| compound | symmetry | theory | result |
|---|---|---|---|
| CuAg2Zn | P4mm | DFT-r2SCAN | Drude plasma energy ħΩ_p 8.66 eV; Fermi-surface rms average of vF 12.7 ×10⁵ m/s; ρλ 8.49 ×10⁻¹⁶ Ω m²; plasma frequency along the direction where it is lowest 8.24 eV; max. plasma freq. 8.87 eV; resistivity scaling figure of merit ρλ for the best axis 7.98 ×10⁻¹⁶ Ω m² |
| Ti2TaAlC2 | P63/mmc | DFT-r2SCAN | Drude plasma energy ħΩ_p 3.07 eV; Fermi-surface rms average of vF 3.52 ×10⁵ m/s; ρλ 20.3 ×10⁻¹⁶ Ω m²; plasma frequency along the direction where it is lowest 2.99 eV; max. plasma freq. 3.23 eV; resistivity scaling figure of merit ρλ for the best axis 17.5 ×10⁻¹⁶ Ω m² |
| ReAl12 | Im-3 | DFT-r2SCAN | Drude plasma energy ħΩ_p 3.97 eV; Fermi-surface rms average of vF 6.97 ×10⁵ m/s; ρλ 23.8 ×10⁻¹⁶ Ω m² |
| Au2SiTe4 | I-42m | r²SCAN+rVV10 | Drude plasma energy ħΩ_p 2.52 eV; Fermi-surface rms average of vF 3.75 ×10⁵ m/s; ρλ 31.7 ×10⁻¹⁶ Ω m²; plasma frequency along the direction where it is lowest 2.33 eV; max. plasma freq. 2.87 eV; resistivity scaling figure of merit ρλ for the best axis 27.1 ×10⁻¹⁶ Ω m² |
| CuScGeTe3 | Cmcm | r²SCAN+rVV10 | Drude plasma energy ħΩ_p 1.41 eV; Fermi-surface rms average of vF 4.03 ×10⁵ m/s; ρλ 105 ×10⁻¹⁶ Ω m²; plasma frequency along the direction where it is lowest 1.19 eV; max. plasma freq. 1.66 eV; resistivity scaling figure of merit ρλ for the best axis 68.0 ×10⁻¹⁶ Ω m² |
| ScMg5Pd2 | Immm | DFT-r2SCAN | Drude plasma energy ħΩ_p 4.99 eV; Fermi-surface rms average of vF 6.07 ×10⁵ m/s; ρλ 12.8 ×10⁻¹⁶ Ω m²; plasma frequency along the direction where it is lowest 4.96 eV; max. plasma freq. 5.03 eV; resistivity scaling figure of merit ρλ for the best axis 12.8 ×10⁻¹⁶ Ω m² |
| CaMgBi2 | I4/mmm | r²SCAN+rVV10 | Drude plasma energy ħΩ_p 4.24 eV; Fermi-surface rms average of vF 8.73 ×10⁵ m/s; ρλ 35.1 ×10⁻¹⁶ Ω m²; plasma frequency along the direction where it is lowest 0.54 eV; max. plasma freq. 5.18 eV; resistivity scaling figure of merit ρλ for the best axis 24.3 ×10⁻¹⁶ Ω m² |
| RuIrGa2 | P4/mmm | DFT-r2SCAN | Drude plasma energy ħΩ_p 6.52 eV; Fermi-surface rms average of vF 9.40 ×10⁵ m/s; ρλ 11.0 ×10⁻¹⁶ Ω m²; plasma frequency along the direction where it is lowest 6.47 eV; max. plasma freq. 6.54 eV; resistivity scaling figure of merit ρλ for the best axis 10.7 ×10⁻¹⁶ Ω m² |
| MnRh3Al4 | Pmmm | DFT-r2SCAN | Drude plasma energy ħΩ_p 2.22 eV; Fermi-surface rms average of vF 2.70 ×10⁵ m/s; ρλ 30.3 ×10⁻¹⁶ Ω m²; plasma frequency along the direction where it is lowest 1.95 eV; max. plasma freq. 2.59 eV; resistivity scaling figure of merit ρλ for the best axis 20.9 ×10⁻¹⁶ Ω m² |
| Ti4PdCu | Cmmm | DFT-r2SCAN | Drude plasma energy ħΩ_p 3.62 eV; Fermi-surface rms average of vF 3.57 ×10⁵ m/s; ρλ 15.2 ×10⁻¹⁶ Ω m²; plasma frequency along the direction where it is lowest 3.41 eV; max. plasma freq. 3.87 eV; resistivity scaling figure of merit ρλ for the best axis 12.8 ×10⁻¹⁶ Ω m² |
| BaAg2Zn4 | I4/mmm | DFT-r2SCAN | Drude plasma energy ħΩ_p 4.68 eV; Fermi-surface rms average of vF 7.57 ×10⁵ m/s; ρλ 17.7 ×10⁻¹⁶ Ω m²; plasma frequency along the direction where it is lowest 4.58 eV; max. plasma freq. 4.88 eV; resistivity scaling figure of merit ρλ for the best axis 15.9 ×10⁻¹⁶ Ω m² |
| Zr4FePt | I422 | DFT-r2SCAN | Drude plasma energy ħΩ_p 2.33 eV; Fermi-surface rms average of vF 2.06 ×10⁵ m/s; ρλ 20.8 ×10⁻¹⁶ Ω m²; plasma frequency along the direction where it is lowest 2.11 eV; max. plasma freq. 2.71 eV; resistivity scaling figure of merit ρλ for the best axis 15.7 ×10⁻¹⁶ Ω m² |